[BEEF-vdW] Zr4PdHg (space group P4/mmm): bulk modulus = 108 GPa
[PBEsol] HgCdSeTe (space group I212121): bulk modulus = 46 GPa
[PBEsol] Cd2AlIn3O8 (space group R-3m): bulk modulus = 147 GPa
[MACE-MPA-0 (machine-learned potential)] VHfCN (space group P4/nmm): bulk modulus = 260 GPa
[MACE-MPA-0+D3(BJ) (machine-learned potential)] BaPbZr2O6 (space group Imm2): bulk modulus = 138 GPa
[PET-MAD-S 1.6 (machine-learned potential)] MgAuZn2 (space group I4/mmm): bulk modulus = 80 GPa
[SevenNet-0 (machine-learned potential)] Li2TlAsO4 (space group I-42m): bulk modulus = 44 GPa
[PET-MAD-S 1.6 (machine-learned potential)] ScW5 (space group Cmmm): bulk modulus = 205 GPa
[PBEsol] In3Al2P4Sb (space group Imm2): bulk modulus = 68 GPa
[HSE12] Zn2TeSe (space group Cm): bulk modulus = 37 GPa
[PBEsol] AgPbTeF (space group P4/nmm): bulk modulus = 59 GPa
[PBEsol] KNaHgF6 (space group P312): bulk modulus = 21 GPa
[PET-MAD-S 1.6 (machine-learned potential)] Ac4AsPH4Br2 (space group C2/m): bulk modulus = 43 GPa
[MACE-MPA-0 (machine-learned potential)] Al4NP3 (space group Amm2): bulk modulus = 98 GPa
[PBEsol] Sn2Ge3Si3 (space group Cmm2): bulk modulus = 67 GPa
[PBEsol] ScPdP (space group P-62m): bulk modulus = 152 GPa
[PBEsol] Ti2InAl (space group I-4m2): bulk modulus = 112 GPa
[PET-MAD-S 1.6 (machine-learned potential)] Zr2V2CN3 (space group Pm): bulk modulus = 217 GPa
[PET-OMat-S (machine-learned potential)] MgLaZn2In (space group I-4m2): bulk modulus = 54 GPa
[HSE06] Ag2SiS3 (space group Cc): bulk modulus = 53 GPa
[rVV10] CaAsS3 (space group R-3): bulk modulus = 26 GPa
[LDA] LiYNiSi (space group F-43m): bulk modulus = 113 GPa
[PET-OMAD-S (machine-learned potential)] SrCu2Al3 (space group P6/mmm): bulk modulus = 76 GPa
[HSE06] LaPdZnGe2 (space group I-4m2): bulk modulus = 99 GPa